[rev-vdW-DF2] RuCl₂(CO)₃ on Ru(0001) with 13.8 preadsorbed Al atoms per nm², in-plane cell area 1.02 nm² (remark: an adsorbed state may be short-lived; it may split as it lands): d_min(Ru–Al), adsorbate Ru to surface Al = 2.62 angstrom, d_min(C–Al), adsorbate C to surface Al = 2.07 angstrom, d_min(O–Al), adsorbate O to surface Al = 1.90 angstrom, d_min(Cl–Al), adsorbate Cl to surface Al = 2.26 angstrom, maximum Ru–C bond distance in the adsorbate = 1.95 angstrom, maximum C–O bond distance in the adsorbate = 1.28 angstrom